Calculated properties

Formula & Symmetry & Theory & Result \\
\hline
Ca$_4$GaSnN$_2$ & Amm2 & r2SCAN meta-GGA & average Ca Bader charge 1.38 e; average Ga Bader charge -0.63 e; average Sn Bader charge -0.90 e; average N Bader charge -1.99 e \\
BaCaPt4 & F-43m & r2SCAN meta-GGA & average Ba Bader charge 1.21 e; average Ca Bader charge 1.44 e; average Pt Bader charge -0.66 e \\